DFT results

C11H17NO in C2
functional: r²SCAN+rVV10
B/G: 2.05
longitudinal elastic wave velocity (vl): 3.70 km/s
shear-wave speed cs: 2.01 km/s
average sound speed v_avg: 2.24 km/s
Debye temperature (ΘD): 331 K
glass limit of κ_lat: 1.1 W m-1 K-1

K₂HgSnSb₂ in P3m1
functional: HSE06 hybrid DFT
computed minimum direct band gap: 0.09 eV
computed band gap in the presence of spin-orbit coupling: 0.16 eV
computed direct band gap with SOC: 0.16 eV

Rb₂MgPo₂ in Ibam
functional: r²SCAN+rVV10
EFG tensor eigenvalue Vzz for Rb: -1.64 ×10²¹ V/m²
rubidium electric field gradient (EFG) asymmetry parameter: 0.33
unsigned quadrupole coupling constant (QCC) of Rb: 5.28 MHz
maximum rubidium nuclear quadrupole resonance (NQR) frequency: 2.69 MHz
EFG tensor eigenvalue Vzz for Mg: -0.28 ×10²¹ V/m²
magnesium electric field gradient (EFG) asymmetry parameter: 0.38

Sr3Ce2NpN6 in C2/m
functional: r2SCAN meta-GGA
DOS(EF) (with SOC): 0.71 per eV per atom

Ca₂Cr₂O₇ in C2/m
functional: HSE06 hybrid DFT
computed energy band gap: 2.12 eV

KSrOsO₄ in I4mm
functional: r²SCAN shifted to the HSE06 gap
index of refraction at 589 nm for light polarized perpendicular to the c-axis: 2.98
refractive index n in the crystallographic c direction at λ = 589 nm: 2.29

Cs₂ZnSn in Cmcm
functional: r2SCAN meta-GGA
heat of formation: -0.26 eV/atom

AuSn₃P₂ in I4/mmm
functional: r2SCAN meta-GGA
ε′(633 nm): -20
imaginary relative permittivity (2nk) at 633 nm: 31

Tl2GeF4 in Fmm2
functional: HSE06 hybrid DFT
computed minimum direct band gap: 3.92 eV
computed band gap in the presence of spin-orbit coupling: 3.25 eV
computed direct band gap with SOC: 3.67 eV

SrCuP2 in Cmcm
functional: r2SCAN meta-GGA
wavelength of the dip in R(λ): 440 nm
reflectivity at the dip wavelength: 32 %

CaLa2CoSn in P4/mmm
functional: r2SCAN meta-GGA
electron occupation of the 5d subshell per lanthanum atom: 2.4
lanthanum 5d band centre (filled states only, Fermi level at zero): -1.82 eV
electron occupation of the 4f subshell per lanthanum atom: 0.2
lanthanum 4f band centre (filled states only, Fermi level at zero): -1.32 eV
electron occupation of the 3d subshell per cobalt atom: 8.1
cobalt 3d band centre (filled states only, Fermi level at zero): -1.90 eV

EuMgH₄ in Cmc2₁
functional: r²SCAN shifted to the HSE06 gap
a-axis refractive index at 589 nm: 3.29
refractive index at 589 nm for light polarized along b: 2.99
refractive index n in the crystallographic c direction at λ = 589 nm: 2.89

Y(HF)(BF₄)₂F in P2₁/m
functional: r2SCAN meta-GGA
effective mass of electrons: 3.50 m₀

β-K₂CO₃
functional: r²SCAN shifted to the HSE06 gap
n at 589 nm along the indicatrix axis 32° from the crystallographic c axis: 1.46
refractive index at 589 nm for light polarized along b: 1.58
refractive index at 589 nm in a direction 21° from the a axis: 1.58
expt.: K2CO3 (monoclinic): refractive index = 1.531 (at 589 nm, single index listed)

La2Ni5Ga4 in Fmmm
functional: r2SCAN meta-GGA
EFG tensor eigenvalue Vzz for La: -8.50 ×10²¹ V/m²
lanthanum electric field gradient (EFG) asymmetry parameter: 0.71
unsigned quadrupole coupling constant (QCC) of La: 42.4 MHz
maximum lanthanum nuclear quadrupole resonance (NQR) frequency: 8.58 MHz
EFG tensor eigenvalue Vzz for Ga: -8.27 ×10²¹ V/m²
gallium electric field gradient (EFG) asymmetry parameter: 0.30

Ag₅In₂F₁₂ in C2/m
functional: r2SCAN meta-GGA
electron effective mass for density of states calculations: 12 m₀
conduction band effective density of states Nc at 300 K: 1.1e+21 per cm³
energy distance to the next-lowest conduction band with the same spin orientation: 1.16 eV
exchange splitting between the conduction band minima of the two spin channels: 1.14 eV
effective mass of holes: 6.9 m₀
m*_DOS,h: 13 m₀